DFT results

Task: estimate the MS-PBEl result for neutral Nb on the Mo site in Hf2NbMo3 (space group R-3m) (24-atom host supercell, chemical potentials taken from the elemental phases) (remark: doubtful: it includes the strain energy of another functional's geometry).
Answer: formation energy 0.25 eV

Task: estimate the vdW-DF-cx result for a neutral O vacancy (site 2 of 3) in CuB2SnO6 (space group P-1) (30-atom cell, from the pure elements) (remark: doubtful: it includes the strain energy of another functional's geometry).
Answer: formation energy 5.04 eV

Task: estimate the rMS-RPBEl result for a neutral Pt-on-Ir antisite in Ir2Co2PtAl5 (space group C2/m) (30-atom cell, from the pure elements) (remark: doubtful: it includes the strain energy of another functional's geometry).
Answer: formation energy -0.15 eV

Task: estimate the HSE06 result for a neutral N interstitial in Zr6NO2 (space group Pnnm) (36-atom host supercell, chemical potentials taken from the elemental phases) (remark: doubtful: it includes the strain energy of another functional's geometry).
Answer: formation energy -3.02 eV

Q: What does WC give for neutral Al on the W site in WFe4Al (space group F-43m) (24-atom host supercell, chemical potentials taken from the elemental phases) (remark: doubtful: it includes the strain energy of another functional's geometry)?
A: The formation energy is -0.57 eV.

Q: What does PBEsol give for a neutral Pd interstitial in La2Pd6Sn (space group P-3) (27-atom host supercell, chemical potentials taken from the elemental phases)?
A: The formation energy is 0.98 eV.

Q: What does r2SCAN give for a neutral H interstitial in TaW7 (space group P-4m2) (32-atom cell, W-rich)?
A: The formation energy is 0.22 eV.

Task: estimate the vdW-DF2 result for a neutral vanadium vacancy in VMo7 (space group R-3m) (V-rich case, periodic cell with 32 atoms) (remark: doubtful: it includes the strain energy of another functional's geometry).
Answer: formation energy 2.53 eV

Task: estimate the HSE06 result for a neutral H interstitial in KAcCl4 (space group P4/mmm) (24-atom cell, from the pure elements) (remark: doubtful: it includes the strain energy of another functional's geometry).
Answer: formation energy 2.28 eV

Q: What does r2SCAN give for neutral Ta on the Nb site (site 2 of 7) in TaNb15 (space group Cmmm) (Nb-rich case, periodic cell with 32 atoms) (remark: doubtful: the reference from which the result counts may be unsound)?
A: The formation energy is 0.08 eV.

Q: What does optB88-vdW give for a neutral Pd vacancy (site 3 of 3) in Pd3NiSe6 (space group R3) (30-atom host supercell, chemical potentials taken from the elemental phases) (remark: doubtful: it includes the strain energy of another functional's geometry)?
A: The formation energy is 1.06 eV.

Q: What does PET-MAD-S 1.6 (machine-learned potential) give for a neutral W vacancy in WRh6Sn (space group P4/mmm) (32-atom host supercell, chemical potentials taken from the elemental phases)?
A: The formation energy is 3.61 eV.

Task: estimate the PBEsol result for a neutral Si vacancy (site 1 of 12) in SnSi6 (space group Cm) (Sn-rich case, periodic cell with 42 atoms) (remark: doubtful: a label or description may not fit the structure that was computed).
Answer: formation energy 0.87 eV

Q: What does PBEsol give for a neutral Bi interstitial in Ca2Zn2Bi3 (space group P-1) (28-atom host supercell, chemical potentials taken from the elemental phases)?
A: The formation energy is 1.30 eV.

Task: estimate the r2SCAN+rVV10 result for neutral Ti on the Ni site (site 1 of 3) in TiNi7 (space group P-6m2) (Ni-rich case, periodic cell with 24 atoms) (remark: doubtful: it includes the strain energy of another functional's geometry).
Answer: formation energy -1.12 eV

Task: estimate the r2SCAN result for a neutral Zn-on-Cd antisite in CdZnTe2 (space group P3m1) (36-atom cell, from the pure elements).
Answer: formation energy -0.04 eV

Q: What does r2SCAN give for a neutral Te vacancy (site 1 of 2) in La4IrPdTe2 (space group P2/m) (32-atom host supercell, chemical potentials taken from the elemental phases)?
A: The formation energy is 3.72 eV.

Task: estimate the PET-OMat-S (machine-learned potential) result for a neutral Ca vacancy in CaTa2O6 (space group C2/m) (36-atom host supercell, chemical potentials taken from the elemental phases).
Answer: formation energy 10.76 eV

Q: What does PET-OMat-S (machine-learned potential) give for neutral Ag on the Ti site in TiRuAgAl (space group I-4m2) (36-atom host supercell, chemical potentials taken from the elemental phases)?
A: The formation energy is 0.86 eV.

Q: What does AM05 give for a neutral O vacancy (site 1 of 3) in LaTeO4F (space group C2/m) (28-atom host supercell, chemical potentials taken from the elemental phases) (remark: doubtful: it includes the strain energy of another functional's geometry)?
A: The formation energy is 0.29 eV.

Q: What does N12 give for a neutral H interstitial defect in PbTi2SnO6 (space group Amm2) (30-atom host supercell, chemical potentials taken from the elemental phases) (remark: doubtful: it includes the strain energy of another functional's geometry)?
A: The formation energy is 1.05 eV.

Q: What does OFR2 give for a neutral Nb vacancy (site 3 of 4) in TiNb15 (space group Pm-3m) (Ti-rich case, periodic cell with 32 atoms) (remark: doubtful: it includes the strain energy of another functional's geometry)?
A: The formation energy is 2.67 eV.

Task: estimate the LDA result for a neutral Sb vacancy (site 5 of 6) in InGaAl4Sb6 (space group P1) (24-atom host supercell, chemical potentials taken from the elemental phases) (remark: doubtful: it includes the strain energy of another functional's geometry).
Answer: formation energy 3.20 eV

Q: What does HSE06 give for a neutral H vacancy (site 1 of 3) in CsB3H8 (space group Cmcm) (72-atom host supercell, chemical potentials taken from the elemental phases)?
A: The formation energy is 1.78 eV.